We ran r²SCAN+rVV10//rev-vdW-DF2 on the bond-breaking step NH3* → NH2* + hydrogen adatom on rhodium (111) with a preadsorbed CH2CHCH2 density of 2.0 nm⁻² (surface cell area 1.01 nm²) (remark: not checked against measurements; the slab's lower magnetic state isn't used) and found that its reaction energy (each species adsorbed separately) is -0.10 eV. When the reaction N-H* + HfCpCl3 → N-Hf(C5H5)Cl2* + HCl (HfCpCl3 = trichloro(cyclopentadienyl)hafnium) on amorphous Si3N4 surface with 4.3 NH2 nm⁻² and 4.3 NH nm⁻² (1.16 nm² supercell) is calculated with ωB97M-V//r²SCAN+rVV10 (remark: not checked against measurements; its edge-sharing tetrahedra may be unusually reactive; one patch of a glass that a learned potential made; the slab has a lower form), the reaction energy (from the separated reactants to the separated products) is -0.42 eV. We ran rev-vdW-DF2//r²SCAN+rVV10 on the reaction H(g) → H(surface) on H-covered NiAl(110) at a coverage of 1.1 H atoms/nm², starting from the clean surface (0.92 nm² surface cell) (remark: r2SCAN+rVV10 missed its lab check) and found that its mean reaction energy (from zero up to this coverage) is -2.72 eV. We ran B3LYP-D4/C-PCM with no outer waters on the neutral complex [WO(HO2)(H2O2)(O2)(OH)] in water (roughly pentagonal bipyramidal, singlet, ligand bound by 3 O and 2 OH, protonated at O and coordinated O ×2; ligand, in any protonation state: peroxide) and found that its shortest bond length from W to the ligand's O is 1.932 Å, its longest bond length from W to the ligand's O is 1.987 Å, its shortest bond length from W to the ligand's OH is 2.174 Å, its longest bond length from W to the ligand's OH is 2.557 Å, its bond length from W to oxo is 1.705 Å and its bond length from W to hydroxide is 1.915 Å. We ran r²SCAN+rVV10 on one CO2 molecule in amorphous C96H54 (a-C:H, [H] = 36 at.%) (energetically preferred site in one glass model, centered 2.69 Å from the nearest atom of the unperturbed network, closest approach O–H at 2.46 Å, guest at rest) (remark: the glass is a bond-switching model; for the intact gas, which may also react with the glass) and found that its harmonic wavenumber of the guest with the glass held still (highest mode) is 2390 cm-1, its harmonic wavenumber of the guest with the glass held still (2nd highest mode) is 1350 cm-1, its harmonic wavenumber of the guest with the glass held still (3rd highest mode) is 630 cm-1, its harmonic wavenumber of the guest with the glass held still (4th highest mode) is 610 cm-1, its harmonic wavenumber of the guest with the glass held still (5th highest mode) is 130 cm-1 and its harmonic wavenumber of the guest with the glass held still (6th highest mode) is 100 cm-1. We ran r²SCAN+rVV10//rev-vdW-DF2 on NO* + * → N* + O* on Si-terminated NbSi2(10-12), with * a surface site (remark: the same calculation in rev-vdW-DF2 missed its lab check; the surface itself rearranges) and found that its activation barrier from the adsorbed reactant is 0.42 eV. When a free-standing (100) film of 5 cation layers cut from body-centred tetragonal (P42/mnm) ZnO (indices based on a 5.5 × 5.5 × 3.3 Å unit cell, bare surfaces) is calculated with one-shot HSE06 on r²SCAN+rVV10 orbitals and geometries (remark: not checked against measurements; the k-mesh can miss a band edge), the ionisation energy (mean of both faces) is 6.93 eV, the electron affinity (mean of both faces) is 4.25 eV and the calculated band gap (counting any surface states) is 2.67 eV. When the reaction C4H12NSi* + H2O → C4H13NSi + OH* at a full inhibitor layer of bis(dimethylamino)dimethylsilane (bound by SiMe2(NMe2)2 → SiC4H12N* + C2H6N*; 1.3 per nm²) on W (110), bare (1.48 nm² supercell) is calculated with optB88-vdW//r²SCAN+rVV10 (remark: r2SCAN+rVV10 missed its lab check on layers' densities and losses), the reaction energy (from the separated reactants to the separated products) is 1.09 eV and the reaction energy (from the separated reactants to the separated products, with the surface annealed) is 0.95 eV. When tetrakis(ethylmethylamido)hafnium adsorbed on a full inhibitor layer of acetic acid (bound by AcOH + OH* → C2H3O2* + H2O; 6.7 per nm²), less one molecule per cell, on non-crystalline HfO2 with 6.7 surface OH groups per square nanometer (1.19 nm² supercell) is calculated with rev-vdW-DF2//r²SCAN+rVV10 (remark: not checked against measurements; crowded by its periodic images; one patch of a glass that a learned potential made), the molecular adsorption energy (negative if bound) is -0.66 eV. We ran RPBE//r²SCAN+rVV10 on the reaction N-H* + SiMe3(NMe2) → N-SiMe3* + HNMe2 (first ligand exchange) on NH2/H-terminated GaN(10-10), with one NH2 per surface Ga and one H per surface N (0.99 nm² surface cell) (remark: not checked against measurements) and found that its adsorption energy before reaction (negative if bound) is 0.38 eV, its reaction energy (from the separated reactants to the separated products) is 0.39 eV, its reaction energy (from the separated reactants to the adsorbed products, before desorption) is 0.60 eV and its desorption energy of the gaseous product is -0.21 eV. We ran CCSD(T)//ωB97X-D3(BJ) on the gas-phase ion-pair formation e⁻ + PdMe2 → PdMe⁺ + CH3⁻ + e⁻ (remark: not checked against measurements) and found that its thermochemical threshold energy at 0 K is 10.08 eV. We ran r2SCAN on a free-standing 1.1 nm thick (100) film of CoSi (P213) (20 atomic layers, both faces Co/Si-terminated and cut 0.87 Å above the next Co/Si layer, with 5.2 O atoms/nm² adsorbed in an ordered layer on the top face, 300 K, current along the less conductive in-plane <100> axis) (remark: not checked against measurements; magnetic here, unlike the bulk, perhaps spuriously; for the clean film: functionals differ widely on its moments) and found that its ratio to the clean film's ballistic conductance (along the same crystal direction) is 0.894. When interstitial F next to interstitial H in CaF2 (Fm-3m) (in its lowest form at each charge) is calculated with HSE06 (remark: not checked against measurements), the transition level above valence band (+1/0) is 0.73 eV, the pressure coefficient of the transition level's height above the valence band (+1/0) is -35 meV/GPa and the pressure coefficient of the transition level's depth below the conduction band (+1/0) is 111 meV/GPa. When an isolated pair of neutral Cd and Hg atoms (lowest electronic state found, relative to the separate atoms) is calculated with scalar-relativistic r²SCAN (remark: not checked against measurements), the interaction energy (1.5 Å apart) is 40.90 eV, the interaction energy (1.6 Å apart) is 27.04 eV, the interaction energy (1.8 Å apart) is 11.73 eV, the interaction energy (2 Å apart) is 5.045 eV, the interaction energy (2.2 Å apart) is 2.116 eV and the interaction energy (2.4 Å apart) is 0.832 eV. We ran r²SCAN+rVV10 on the reaction N-H* + ZrCl4 → N-ZrCl3* + HCl (first ligand exchange) on α-cristobalite SiO2(101) surface with 4.9 NH2/nm² (1.63 nm² supercell) (remark: the surface is metastable, as it has a lower form) and found that its Zr-N distance at the transition state (a bond that the reaction forms) is 2.22 Å, its N-H distance at the transition state (a bond that the reaction breaks) is 1.44 Å, its Zr-Cl distance at the transition state (a bond that the reaction breaks) is 4.00 Å and its lower bound on the transition state's imaginary frequency is 363 cm-1. When the gas-phase dissociative electron attachment e⁻ + WCp(CO)(NO) → W(CO)(NO)⁻ + Cp is calculated with r²SCAN-D4//ωB97X-D3(BJ) (remark: not checked against measurements; a ground state's spin is unsure), the thermochemical threshold energy at 0 K is 3.08 eV.